With a collision-limit estimate on r2SCAN-D4//PBE0-D3(BJ), we obtain for the gas-phase reaction Si2Cl6 → Si(SiCl3)Cl2 + Cl (remark: not checked against measurements) an upper-limit estimate of log10(k_∞ / s⁻¹) at T = 200 °C of -30.0, an upper-limit estimate of log10(k_∞ / s⁻¹) at T = 300 °C of -21.6 and an upper-limit estimate of log10(k_∞ / s⁻¹) at T = 400 °C of -15.8.
Calculations on the gas-phase reaction InF3(NH3) → InF3 + NH3 with a collision-limit estimate on ωB97M-V//PBE0-D3(BJ) (remark: not checked against measurements) yield an upper-limit estimate of log10(k_∞ / s⁻¹) at T = 200 °C of 1.7, an upper-limit estimate of log10(k_∞ / s⁻¹) at T = 300 °C of 4.3 and an upper-limit estimate of log10(k_∞ / s⁻¹) at T = 400 °C of 6.2.
Calculations on the gas-phase reaction Nb(NtBu)Me3 → Nb(NtBu)Me2 + Me with a collision-limit estimate on r2SCAN-D4//PBE0-D3(BJ) (remark: not checked against measurements) yield an upper-limit estimate of log10(k_∞ / s⁻¹) at T = 200 °C of -13.2, an upper-limit estimate of log10(k_∞ / s⁻¹) at T = 300 °C of -7.6 and an upper-limit estimate of log10(k_∞ / s⁻¹) at T = 400 °C of -3.7.
Calculations on the gas-phase reaction SnCl2(PMe3) → SnCl2 + PMe3 with a collision-limit estimate on ωB97M(2)//PBE0-D3(BJ) (remark: not checked against measurements) yield an upper-limit estimate of log10(k_∞ / s⁻¹) at T = 200 °C of 6.5, an upper-limit estimate of log10(k_∞ / s⁻¹) at T = 300 °C of 8.6 and an upper-limit estimate of log10(k_∞ / s⁻¹) at T = 400 °C of 10.0.
With a collision-limit estimate on PBE0-D3(BJ), we obtain for the gas-phase reaction CuCp(CNMe) → CuCp + CNMe (CNMe: methyl isocyanide) (remark: not checked against measurements) an upper-limit estimate of log10(k_∞ / s⁻¹) at T = 200 °C of -7.5, an upper-limit estimate of log10(k_∞ / s⁻¹) at T = 300 °C of -3.2 and an upper-limit estimate of log10(k_∞ / s⁻¹) at T = 400 °C of -0.2.
With a collision-limit estimate on ωB97M-V//PBE0-D3(BJ), we obtain for the gas-phase reaction SbH2(nPr) → SbH2 + nPr (remark: not checked against measurements) an upper-limit estimate of log10(k_∞ / s⁻¹) at T = 200 °C of -5.8, an upper-limit estimate of log10(k_∞ / s⁻¹) at T = 300 °C of -1.5 and an upper-limit estimate of log10(k_∞ / s⁻¹) at T = 400 °C of 1.5.
Calculations on the gas-phase reaction Te(NEt2)2 → Te(NEt2) + NEt2 with a collision-limit estimate on PBE0-D3(BJ) (remark: not checked against measurements) yield an upper-limit estimate of log10(k_∞ / s⁻¹) at T = 200 °C of 3.1, an upper-limit estimate of log10(k_∞ / s⁻¹) at T = 300 °C of 6.1 and an upper-limit estimate of log10(k_∞ / s⁻¹) at T = 400 °C of 8.1.
With a collision-limit estimate on ωB97M(2)//PBE0-D3(BJ), we obtain for the gas-phase reaction TaCl5(py) → TaCl5 + pyridine (py: pyridine) (remark: not checked against measurements) an upper-limit estimate of log10(k_∞ / s⁻¹) at T = 200 °C of 4.6, an upper-limit estimate of log10(k_∞ / s⁻¹) at T = 300 °C of 7.1 and an upper-limit estimate of log10(k_∞ / s⁻¹) at T = 400 °C of 8.8.